Computed values

| Formula | Space group | Functional | Remark | Heat of formation [eV/atom] | measured |
|---|---|---|---|---|---|
| RhAlCu4 | #123 | DFT-PBEsol | - | -0.1 | - |
| La4Se3SAt4 | Cm | r²SCAN+D4 | - | -2.2 | - |
| WIrRh2 | Cmcm | PET-OMat-S (machine-learned potential) | - | -0.3 | - |
| ilmenite-type ZnTiO3 | R-3 | SOGGA | - | -2.4 | formation enthalpy -309.1 kcal/mol (298 K) |
| FeCu5Pt2 | #139 | rev-vdW-DF2 | not the ground state; doubtful: it includes the strain energy of another functional's geometry | -0.1 | - |
| La2GaTe | #63 | BEEF-vdW | - | -1.1 | - |
| AuCNS | R3m | DFT-r2SCAN | - | 0.4 | - |
| Bi6WO12 | #148 | MS0 | - | -1.4 | - |
| VRuCoSi3 | #160 | AM05 | doubtful: it includes the strain energy of another functional's geometry | -0.4 | - |
| Nb3Pd | #223 | DFT-HSE06 | doubtful: it includes the strain energy of another functional's geometry | -0.2 | - |
| InCu2Bi | #59 | r²SCAN+SOC | doubtful: it includes the strain energy of another functional's geometry | 0.1 | - |
| RbLiZnO2 | #119 | PBEsol+D3 | - | -1.6 | - |
| CaPb2F6 | #71 | DFT-r2SCAN | - | -3.1 | - |
| HfTa2V3C3 | P3m1 | optPBE-vdW | - | -0.5 | - |
| Sb2Se3 | #11 | LAK | - | -0.2 | Sb2Se3 (Pnma): formation enthalpy -127.7 kJ/mol (298 K) |
| Ca4Sn2Se5S | #5 | PET-OMAD-S (machine-learned potential) | - | -1.5 | - |
| Hg2Zn2STe3 | #6 | DFT (LDA) | - | -0.3 | - |
| MgPbP2 | #122 | DFT-PBEsol | - | -0.1 | - |
| Ti6NiAs2 | P-62m | DFT-PBEsol | - | -0.7 | - |
| TiHfNbIr | #216 | SevenNet-0 (machine-learned potential) | - | -0.4 | - |
| HfPtS3Te | #156 | HSE06+D3(BJ) | - | -1.1 | - |
| CdGa2SiO6 | #146 | optB88-vdW | - | -2.1 | - |
| Ta2MoNi | #123 | RPA@r²SCAN | - | -0.1 | - |
| Hf3Ru2Cu | P4/mmm | PET-OMat-S (machine-learned potential) | - | -0.6 | - |
| Ga2Al2AsSb3 | P3m1 | PET-OMat-S (machine-learned potential) | - | -0.2 | - |
| BaRhAl2 | #166 | MS2 | doubtful: it includes the strain energy of another functional's geometry | -0.5 | - |
| CdMg4S2Se3 | #160 | MACE-MPA-0+D3(BJ) (machine-learned potential) | - | -1.2 | - |
| VAu | Cmmm | RPA@r²SCAN | - | 0.0 | - |
| HfNb5N6 | #187 | DFT-HSE06 | doubtful: it includes the strain energy of another functional's geometry | -1.3 | - |
| Na2TeO4 | #139 | DFT-HSE06 | doubtful: two programs disagree under PBEsol | -1.4 | Na2TeO4 (phase not stated): formation enthalpy -313 kcal/mol (298 K) |
| PdAgNiSn2 | #156 | SevenNet-0 (machine-learned potential) | - | -0.2 | - |
| Li5Ag | #189 | DFT (LDA) | - | -0.1 | - |